Formula	Space group	Method	Remark	Alloy formation enthalpy from the P-62m parent compounds SrCaSn and SrCaSi [meV/atom]
strontium calcium tin silicide (Sr$_3$Ca$_3$SnSi$_2$)	P-62c	HSE	doubtful: it includes the strain energy of another functional's geometry	11.43
Sr6Ca6SnSi5	P-6	GGA-PBEsol	-	4.991